When B1 Fe1 Ni1(110) in Fmmm, orthorhombic (slab thickness = 5.3 Å) is calculated with r2SCAN meta-GGA, the theoretical energy band gap is 0.00 eV. When an atomically thin sheet of S2 Se4 Sn3 in R3, rhombohedral (1 layer thick) is calculated with PBE+D3(BJ), the theoretical energy band gap is 0.92 eV.